rubidium lead bromide Rb2PbBr4 in Pbam, orthorhombic by r2SCAN+rVV10 => mean atomic volume 37.9 Å³ per atom
BaNbF7 in Pa-3 by DFT-r2SCAN => theoretical energy gap 5.63 eV